Relaxed structures from a DFT study of Se on P's site at the In core of the 30° Shockley partial in InP (F-43m)

They can include metastable forms and reference structures, such as a clean host or a free molecule. Learned potentials proposed many of the starting structures, and made any amorphous part.

The defect in the dipole's cell (In288P287Se, charge +3), relaxed in r2SCAN:
576
Lattice="22.3452 -20.4671 0.9988 21.172 20.4671 -0.9253 0 0 16.707" pbc="T T T"
P 13.008 9.783 -0.4
P 27.512 9.788 -0.254
In 15.434 10.627 -0.28
In 29.908 10.648 -0.346
P 15.466 13.196 -0.261
P 17.895 6.389 -0.227
P 25.14 6.38 -0.191
In 20.31 7.229 -0.189
In 27.535 7.241 -0.242
P 20.285 9.784 -0.209
In 22.696 10.631 -0.202
P 22.7 13.186 -0.168
In 17.895 14.037 -0.182
In 25.105 14.039 -0.201
P 22.804 2.968 -0.102
In 25.196 3.831 -0.125
P 17.964 16.6 -0.098
P 25.13 16.592 -0.121
In 20.392 17.47 -0.07
In 15.86 0.443 0.037
In 22.938 0.418 0.032
P 13.523 -0.478 0.14
In 20.7 -2.983 0.175
In 13.55 -3.031 0.293
In 27.981 -3.009 0.25
P 30.525 -7.243 0.404
P 32.987 -3.767 0.403
In 11.177 -6.56 0.481
In 32.95 -6.374 0.499
P 11.227 -4.047 0.493
P 8.739 -7.281 0.617
In 6.348 -3.005 0.735
In 35.436 -2.942 0.842
P 6.391 -0.443 0.867
In 4.059 0.469 0.984
P 42.936 -0.436 1.077
In 40.547 0.432 1.131
P 35.592 -0.39 1.207
P 4.407 3.002 1.24
In 6.861 3.829 1.304
P 6.921 6.386 1.422
In 35.93 3.913 1.501
P 35.972 6.452 1.55
P 9.974 -0.635 1.63
In 9.36 7.193 1.62
P 11.892 2.92 1.718
P 33.513 3.144 1.681
In 31.136 7.315 1.718
P 31.131 9.849 1.732
In 11.796 10.649 1.672
In 14.302 3.823 1.846
P 14.245 6.38 1.766
P 28.759 6.403 1.84
P 16.654 9.786 1.818
In 26.307 10.637 1.843
In 28.785 3.857 1.924
P 21.523 6.379 1.907
In 16.667 7.226 1.85
In 23.929 7.23 1.9
P 23.903 9.783 1.884
In 19.074 10.631 1.877
P 19.093 13.19 1.909
P 26.305 13.188 1.874
In 21.509 14.045 1.928
Se 31.199 -0.486 2.005
P 19.183 2.977 1.958
P 26.411 2.977 1.972
In 21.59 3.826 1.977
P 21.566 16.603 2.015
In 23.979 17.47 1.993
P 24.164 -0.446 2.128
In 12.244 0.409 2.144
In 19.35 0.429 2.141
In 26.541 0.433 2.11
In 21.941 -16.616 2.237
P 16.951 -0.424 2.188
P 19.525 -17.481 2.278
P 22.004 -14.061 2.328
In 24.423 -13.214 2.338
In 21.992 -6.393 2.343
P 21.925 -3.838 2.269
In 17.103 -2.976 2.301
In 24.331 -2.998 2.283
In 17.209 -13.178 2.39
P 24.441 -10.654 2.372
P 17.202 -10.63 2.421
In 19.613 -9.787 2.373
In 26.862 -9.822 2.421
P 26.846 -7.258 2.393
P 19.582 -7.234 2.358
In 14.754 -6.395 2.446
P 29.211 -3.859 2.382
P 14.71 -3.842 2.408
In 33.575 0.706 2.38
In 29.265 -6.436 2.474
In 31.658 -3.166 2.465
In 9.962 -3.098 2.475
P 31.727 -10.695 2.567
In 12.376 -9.801 2.565
P 12.358 -7.258 2.607
P 34.166 -7.234 2.615
In 7.533 -6.432 2.714
In 36.602 -6.417 2.819
P 7.559 -3.883 2.774
In 7.822 0.428 2.8
P 36.667 -3.847 2.903
In 39.12 -3.015 3
P 2.967 -0.438 3.088
In 0.583 0.438 3.137
P 39.364 -0.462 3.208
In 36.992 0.388 3.289
P 8.134 2.927 3.377
P 37.098 2.965 3.542
In 10.592 3.719 3.746
P 10.584 6.304 3.731
In 34.78 7.291 3.656
In 32.388 4.012 3.813
P 32.35 6.527 3.798
In 13 7.202 3.837
P 13.007 9.778 3.778
In 29.922 10.671 3.834
In 27.545 7.253 3.93
P 27.524 9.802 3.922
In 15.433 10.623 3.898
P 15.462 13.191 3.916
P 15.526 2.971 3.972
P 30.043 2.99 3.979
In 17.95 3.819 4.029
P 17.887 6.377 3.952
P 25.149 6.385 3.987
In 20.303 7.226 3.989
P 20.285 9.783 3.968
In 22.697 10.638 3.974
P 22.713 13.196 4.008
In 17.888 14.033 4
In 25.123 14.057 3.976
P 22.813 2.972 4.075
In 25.203 3.834 4.059
P 17.951 16.593 4.093
P 25.187 16.617 4.055
In 20.375 17.461 4.113
P 27.722 -0.468 4.223
P 20.586 -0.436 4.219
In 15.662 0.427 4.238
In 22.973 0.423 4.213
P 23.129 -17.474 4.322
In 25.554 -16.614 4.334
In 30.054 0.455 4.296
In 18.327 -16.615 4.375
P 25.627 -14.057 4.431
In 20.804 -13.203 4.423
P 23.204 -7.244 4.439
In 18.379 -6.388 4.45
P 25.558 -3.853 4.39
P 18.319 -3.836 4.382
In 20.718 -2.987 4.353
P 13.224 -0.433 4.369
P 18.391 -14.058 4.462
In 28.053 -13.218 4.501
P 28.088 -10.654 4.521
P 20.812 -10.646 4.459
In 16.007 -9.786 4.521
In 23.227 -9.802 4.457
P 15.976 -7.24 4.517
In 25.62 -6.413 4.472
In 13.477 -2.982 4.474
In 27.968 -3.017 4.455
P 13.605 -10.642 4.617
In 30.516 -9.82 4.636
P 30.53 -7.238 4.58
P 33.007 -3.762 4.6
In 32.955 -6.367 4.683
In 11.114 -6.348 4.669
P 11.058 -3.761 4.686
P 8.733 -7.249 4.796
In 6.433 -2.998 4.904
In 35.485 -2.984 5.001
P 6.729 -0.439 4.993
In 4.284 0.428 5.13
In 33.589 0.653 5.183
P 42.89 -0.446 5.271
In 40.516 0.436 5.332
P 35.84 -0.468 5.423
P 4.442 2.981 5.406
In 6.883 3.812 5.461
In 35.97 3.917 5.648
P 6.931 6.375 5.585
P 35.985 6.455 5.726
In 9.363 7.193 5.789
In 11.796 10.648 5.848
P 11.841 2.886 5.925
P 33.58 3.109 5.864
P 14.23 6.357 5.948
In 31.137 7.315 5.902
P 31.131 9.849 5.913
In 14.272 3.792 6.034
P 28.76 6.401 6.01
In 16.655 7.214 6.027
P 16.649 9.777 5.996
In 26.304 10.632 6.017
P 19.188 2.977 6.131
P 26.424 2.97 6.147
In 28.804 3.853 6.054
P 21.524 6.379 6.082
In 23.929 7.23 6.072
P 23.901 9.782 6.059
In 19.07 10.625 6.053
P 19.094 13.186 6.086
P 26.298 13.182 6.056
In 21.51 14.045 6.102
In 21.592 3.827 6.151
P 21.572 16.604 6.186
In 23.984 17.48 6.153
P 16.97 -0.434 6.285
P 24.164 -0.446 6.325
P 31.493 -0.393 6.263
In 19.361 0.429 6.277
In 26.544 0.421 6.313
P 19.518 -17.477 6.45
In 21.934 -16.61 6.415
P 22.002 -14.055 6.505
In 24.419 -13.2 6.516
P 24.444 -10.643 6.548
P 19.582 -7.232 6.543
In 21.993 -6.393 6.525
P 14.711 -3.851 6.534
P 21.926 -3.837 6.456
In 17.102 -2.984 6.457
In 24.333 -2.998 6.466
In 17.22 -13.173 6.562
P 17.206 -10.626 6.605
In 19.617 -9.785 6.554
In 26.867 -9.808 6.6
P 26.862 -7.243 6.569
In 14.759 -6.403 6.602
In 29.284 -6.407 6.647
P 29.252 -3.834 6.552
In 31.662 -2.946 6.601
In 12.102 0.403 6.563
P 31.727 -10.695 6.742
In 12.376 -9.807 6.695
P 12.36 -7.265 6.695
P 34.168 -7.237 6.794
In 7.526 -6.446 6.906
In 9.927 -3.097 6.915
In 36.606 -6.431 7.004
P 7.528 -3.901 6.995
P 36.669 -3.865 7.096
In 39.112 -3.01 7.19
P 2.995 -0.425 7.186
In 7.678 0.445 7.225
In 0.602 0.438 7.27
P 39.355 -0.455 7.429
In 37.005 0.469 7.49
P 8.089 2.963 7.578
P 9.931 -0.626 7.739
P 37.124 3.013 7.721
In 34.775 7.313 7.818
In 10.56 3.739 7.942
In 32.358 3.949 7.931
P 10.575 6.319 7.909
P 32.366 6.48 7.966
In 12.996 7.206 8.014
P 13.008 9.782 7.955
In 29.907 10.648 8.015
P 15.554 2.976 8.144
P 17.892 6.39 8.128
In 27.537 7.238 8.101
P 20.283 9.785 8.145
P 27.512 9.786 8.098
In 15.435 10.621 8.078
P 15.468 13.189 8.101
P 30.015 3.01 8.154
In 17.963 3.838 8.201
In 25.202 3.828 8.225
P 25.141 6.379 8.162
In 20.308 7.23 8.163
In 22.694 10.633 8.15
P 22.699 13.187 8.186
In 17.895 14.035 8.178
In 25.104 14.041 8.153
P 25.129 16.594 8.234
In 30.183 0.471 8.3
P 22.808 2.969 8.251
P 17.965 16.599 8.271
In 20.394 17.469 8.291
P 20.542 -0.43 8.402
P 27.817 -0.444 8.39
In 15.857 0.443 8.39
In 22.941 0.419 8.394
P 23.136 -17.474 8.49
In 25.564 -16.615 8.494
In 20.701 -2.981 8.53
P 13.521 -0.478 8.493
In 18.362 -16.6 8.558
P 25.63 -14.058 8.597
P 18.402 -14.048 8.64
In 20.814 -13.195 8.602
P 20.822 -10.64 8.637
In 23.236 -9.796 8.636
P 23.217 -7.238 8.616
In 18.366 -6.382 8.628
In 25.632 -6.401 8.646
P 18.297 -3.827 8.561
P 25.579 -3.84 8.566
In 13.549 -3.032 8.646
In 27.992 -2.999 8.61
In 28.06 -13.229 8.668
P 28.089 -10.661 8.695
In 15.992 -9.778 8.697
P 15.957 -7.228 8.697
P 32.97 -3.761 8.74
P 13.578 -10.61 8.792
In 30.515 -9.822 8.811
P 30.525 -7.24 8.755
In 11.176 -6.56 8.835
In 32.944 -6.36 8.849
P 11.226 -4.047 8.846
P 8.739 -7.281 8.974
In 6.347 -3.004 9.089
In 35.423 -3.02 9.164
P 6.391 -0.442 9.223
In 4.059 0.47 9.342
P 35.723 -0.454 9.529
P 42.947 -0.439 9.451
In 40.562 0.434 9.516
P 4.406 3.003 9.595
In 6.86 3.829 9.657
In 35.998 3.946 9.819
P 6.92 6.387 9.775
In 33.565 0.685 9.939
P 35.982 6.473 9.891
P 9.974 -0.635 9.983
P 33.573 3.164 10.042
In 9.359 7.194 9.973
In 11.794 10.652 10.024
P 11.892 2.92 10.072
P 14.244 6.381 10.12
In 31.145 7.296 10.064
P 31.135 9.834 10.088
In 14.301 3.823 10.2
In 28.787 3.864 10.228
P 28.76 6.408 10.187
In 16.667 7.226 10.207
In 23.926 7.232 10.248
P 16.654 9.786 10.177
P 23.902 9.784 10.235
In 19.074 10.63 10.233
In 26.305 10.638 10.191
P 26.305 13.189 10.226
P 19.181 2.977 10.31
P 26.418 2.972 10.319
In 21.587 3.828 10.326
P 21.521 6.38 10.259
P 19.094 13.189 10.267
In 21.51 14.044 10.284
In 23.981 17.47 10.349
P 21.568 16.602 10.374
P 16.947 -0.425 10.54
P 24.189 -0.441 10.48
P 31.403 -0.435 10.451
In 12.243 0.41 10.497
In 19.344 0.429 10.492
In 26.577 0.424 10.455
P 19.535 -17.477 10.635
In 21.951 -16.612 10.594
P 21.931 -3.834 10.622
In 24.339 -2.993 10.634
P 22.009 -14.056 10.683
In 17.225 -13.167 10.736
In 24.428 -13.208 10.692
P 24.447 -10.648 10.726
In 19.618 -9.782 10.725
P 19.586 -7.229 10.711
P 26.861 -7.244 10.745
In 21.997 -6.389 10.696
P 29.251 -3.832 10.727
In 17.102 -2.977 10.654
P 17.207 -10.622 10.773
In 26.868 -9.81 10.774
In 14.753 -6.397 10.798
In 29.282 -6.407 10.823
P 14.709 -3.843 10.761
In 9.963 -3.098 10.829
In 31.678 -3.001 10.788
P 31.726 -10.694 10.92
In 12.377 -9.805 10.914
P 12.357 -7.262 10.96
P 34.162 -7.23 10.964
In 7.532 -6.43 11.068
P 7.559 -3.881 11.127
In 36.598 -6.421 11.178
In 7.824 0.43 11.154
P 36.649 -3.845 11.262
In 39.1 -3.012 11.356
P 2.97 -0.438 11.449
In 0.587 0.439 11.505
P 39.301 -0.448 11.573
In 36.951 0.487 11.643
P 8.135 2.929 11.73
P 37.11 3.025 11.901
In 34.786 7.286 12.004
In 10.593 3.72 12.1
In 32.322 3.963 12.144
P 10.584 6.306 12.084
P 32.364 6.484 12.144
P 13.007 9.781 12.131
In 13.001 7.204 12.191
In 29.922 10.671 12.182
P 15.526 2.971 12.325
P 29.99 3.012 12.332
P 17.887 6.376 12.306
P 25.145 6.387 12.335
In 20.303 7.225 12.342
In 27.537 7.262 12.271
P 20.286 9.782 12.322
P 27.522 9.808 12.271
In 15.431 10.629 12.255
In 22.698 10.636 12.328
P 15.457 13.2 12.277
In 25.125 14.055 12.329
P 22.808 2.972 12.422
In 17.949 3.819 12.383
In 25.197 3.838 12.394
P 22.716 13.194 12.362
In 17.886 14.037 12.353
P 17.942 16.601 12.445
P 25.191 16.615 12.409
In 22.967 0.423 12.549
In 30.134 0.479 12.493
In 20.37 17.463 12.467
P 27.784 -0.45 12.57
P 20.581 -0.437 12.566
In 15.66 0.427 12.592
P 23.131 -17.473 12.681
In 18.361 -16.597 12.733
In 25.556 -16.612 12.69
P 18.319 -3.837 12.735
P 25.571 -3.843 12.741
In 20.718 -2.988 12.704
P 13.223 -0.433 12.722
P 25.627 -14.056 12.785
P 18.395 -14.044 12.817
In 20.811 -13.194 12.777
P 20.816 -10.638 12.813
In 23.232 -9.796 12.81
P 23.211 -7.238 12.792
In 18.378 -6.389 12.802
In 25.628 -6.405 12.821
In 13.476 -2.983 12.828
In 27.984 -3.006 12.783
In 28.053 -13.217 12.855
P 28.087 -10.653 12.874
In 16.005 -9.788 12.874
P 15.975 -7.242 12.869
P 30.524 -7.238 12.932
P 32.971 -3.766 12.938
P 13.602 -10.648 12.968
In 30.514 -9.819 12.989
In 11.114 -6.35 13.021
In 32.945 -6.367 13.029
P 11.059 -3.763 13.039
P 8.734 -7.25 13.147
In 6.435 -2.997 13.258
P 6.734 -0.438 13.347
In 35.423 -3.009 13.351
In 4.291 0.428 13.485
P 42.862 -0.442 13.626
P 35.696 -0.438 13.71
In 40.483 0.44 13.69
P 4.445 2.982 13.761
In 6.885 3.813 13.815
P 6.932 6.376 13.938
In 35.993 3.944 14.022
P 35.978 6.472 14.088
In 9.364 7.194 14.142
In 33.549 0.694 14.234
P 33.563 3.172 14.23
In 31.138 7.31 14.24
In 11.796 10.65 14.2
P 11.842 2.887 14.279
P 14.231 6.358 14.301
P 16.65 9.778 14.349
P 31.132 9.844 14.257
In 14.273 3.793 14.388
In 28.759 3.891 14.402
P 21.525 6.378 14.435
P 28.75 6.428 14.357
In 16.656 7.214 14.381
In 23.929 7.229 14.425
P 23.902 9.781 14.413
In 19.071 10.625 14.406
In 26.305 10.631 14.371
P 19.095 13.187 14.436
P 26.299 13.181 14.41
P 19.188 2.976 14.484
P 26.4 2.974 14.492
In 21.593 3.826 14.502
In 21.511 14.044 14.454
P 21.573 16.603 14.535
In 23.986 17.479 14.504
P 16.97 -0.435 14.638
P 31.376 -0.449 14.616
In 19.361 0.428 14.627
In 26.522 0.425 14.621
P 24.149 -0.448 14.659
P 19.515 -17.476 14.815
In 21.934 -16.609 14.773
P 21.926 -3.838 14.807
In 17.101 -2.985 14.81
In 24.334 -3 14.813
P 22 -14.054 14.861
In 17.222 -13.168 14.921
In 24.418 -13.201 14.871
P 24.442 -10.643 14.902
In 19.616 -9.784 14.907
P 19.582 -7.231 14.896
P 26.857 -7.246 14.923
In 21.993 -6.393 14.876
P 14.71 -3.852 14.887
P 29.24 -3.841 14.903
In 12.104 0.403 14.917
P 17.204 -10.623 14.96
In 12.377 -9.81 15.049
In 26.865 -9.811 14.954
P 12.36 -7.268 15.048
In 14.759 -6.404 14.956
In 29.279 -6.417 15.003
In 31.661 -3.016 14.981
P 31.728 -10.693 15.094
P 34.165 -7.233 15.141
In 7.527 -6.446 15.257
P 7.529 -3.902 15.348
In 9.928 -3.097 15.268
In 36.596 -6.407 15.36
P 36.637 -3.831 15.455
In 39.092 -3.006 15.538
P 2.994 -0.426 15.534
In 0.601 0.438 15.614
In 7.682 0.446 15.579
P 39.271 -0.444 15.765
In 36.907 0.473 15.882
P 8.091 2.964 15.932
P 9.932 -0.626 16.094
P 37.097 3.016 16.096
In 34.771 7.316 16.194
In 10.561 3.74 16.296
In 32.332 3.982 16.338
P 10.575 6.319 16.263
P 32.352 6.505 16.318
In 12.997 7.207 16.367
In 30.011 0.552 16.518
P 15.556 2.976 16.498
P 29.975 3.067 16.497
In 17.966 3.837 16.555
P 27.725 -0.456 16.728
P 23.137 -17.476 16.845
In 25.564 -16.616 16.847
P 20.539 -0.431 16.752
In 18.343 -16.602 16.919
P 18.296 -3.828 16.914
P 25.569 -3.846 16.92
P 18.393 -14.05 16.998
P 25.63 -14.059 16.95
In 20.807 -13.199 16.957
In 28.06 -13.231 17.022
P 28.088 -10.663 17.048
P 20.817 -10.643 16.991
In 23.231 -9.8 16.99
P 23.21 -7.242 16.969
In 18.365 -6.383 16.981
In 25.625 -6.407 16.999
P 13.577 -10.608 17.149
In 15.991 -9.778 17.054
P 15.957 -7.227 17.051
In 30.514 -9.826 17.165
